Computed values

MgNiCo2O4 (space group #12) / r²SCAN+U / E_f: -1.69 eV/atom
RaSrTi2O6 (space group #36) / DFT-r2SCAN / E_f: -3.32 eV/atom
Pt2C2O2Cl3 (space group #1), spin-unpolarized / r²SCAN+D4 / E_f: -0.63 eV/atom
VO (space group #187) / r²SCAN+U / E_f: -2.06 eV/atom [expt.: VO (face-centred cubic, Fm-3m): formation enthalpy -431.8 kJ/mol (298 K)]